First-principles data

MgVCo₂ (P4/mmm)
functional: PET-OMat-S (machine-learned potential)
lowest ω_opt(Γ) (< 0 if imaginary): 152.0 cm^-1